crystal & system & method & remark & result \\
\hline
Hf adsorbed on free-standing single-layer 2H-MoTe$_2$ & - & HSE06 hybrid DFT & the same atoms are lower as another defect; not checked against measurements & charge-neutral formation energy, hcp Hf reference 4.52 eV \\
the gas-phase reaction Hf(CH3O)3Cp + C6H5OH → Hf(OC6H5)(CH3O)2Cp + CH3OH & second reactant: a molecular model of a phenolic hydroxyl; surface modeled: an oxidised carbon mask, or a resist & transition-state theory with Eckart tunneling on PW6B95-D3(BJ)//ωB97X-D3(BJ) & not checked against measurements; overstated, as the saddle lies below the reactants & log10 rate constant (cm3 molecule-1 s-1, 100 °C, high-P limit) -15.3; log10 rate constant (cm3 molecule-1 s-1, 200 °C, high-P limit) -15.6; log10 rate constant (cm3 molecule-1 s-1, 300 °C, high-P limit) -15.8; log10 rate constant (cm3 molecule-1 s-1, 400 °C, high-P limit) -15.9 \\